Crystal  Symmetry  Case  Method  Result
magnesium metavanadate  #12  neutral Mg self-interstitial (Mg$_\text{i}$), 27-site supercell  DD-r2SCANH  theoretical energy gap between occupied and unoccupied states 2.380 eV; cell spin magnetic moment 2 μB
CaAg2Si2  I4/mmm  neutral O interstitial, 25-atom cell  AM05  average DOS within approximately ±0.4 eV of the Fermi level 0.305 states/eV per atom
pilsenite (Bi$_4$Te$_3$)  -  Pb substituting for Bi (Pb$_\text{Bi}$) (6-fold site), sublattice concentration 1/16  DFT-PBEsol  ΔE$_{sub}$ -0.18 eV
Sr$_2$SnI$_6$  #12  ultrathin sheet, layer count 1  DFT (LDA)  IP 6.35 eV
RhPt$_8$Pd$_2$(100) slab  #12  13.6 Å thick film  DFT-PBEsol  surface energy γ 2.16 J/m²
La$_4$PSe$_2$S  #139  -  DFT-HSE06  second-order elastic constant C$_{33}$ 184.0 GPa; second-order elastic constant C$_{44}$ 27.67 GPa; enthalpy of mixing ΔH$_{mix}$ from the I4/mmm end members La$_4$PSe$_3$ and La$_4$PS$_3$ 12.64 meV/atom; Poisson's ratio from the Hill-averaged bulk and shear moduli 0.264; aggregate compressional wave velocity V$_P$ 4.802 km/s; S-wave velocity of the polycrystalline material 2.721 km/s
FePt$_2$(11$\bar{2}$0) slab  #194  8.6 Å thick film  HSEsol  average DOS within approximately ±0.2 eV of the Fermi level 0.428 states/eV per atom; maximum local spin moment 3.687 μB
Ti$_6$NO  #148  C substituting for O (C$_\text{O}$), sublattice concentration 1/4  DFT-PBEsol  average DOS within approximately ±0.4 eV of the Fermi level 0.764 states/eV per atom
Ce$_4$Rh$_{12}$Si  #229  neutral Rh antisite on the Ce site (Rh$_\text{Ce}$), 34-atom supercell, elemental reference states  MACE-MPA-0 (machine-learned potential)  formation energy E$_f$ 4.01 eV
YInGeS$_4$  #4  Zr substituting for Y (Zr$_\text{Y}$), sublattice concentration 1/4  DFT-HSE06  theoretical maximum bandgap in the neighbourhood of the Fermi energy 1.269 eV; theoretical energy gap between occupied and unoccupied states 0.893 eV; cell spin magnetic moment 1 μB; maximum local spin moment 0.557 μB
Y2Pt6Al  -  (001) film, about 12 Å thick (on the ordered crystal's own axes), with Pd for the outermost Pt  DFT-HSE06  theoretical band gap 0.00 eV
RuRhAlSi  F-43m  -  DFT-r2SCAN  lattice parameter a 5.881 angstrom; crystallographic density D$_x$ 8.458 g/cm³; ⟨d$_{NN}$⟩ 2.547 angstrom; shortest interatomic distance d$_{min}$ 2.547 angstrom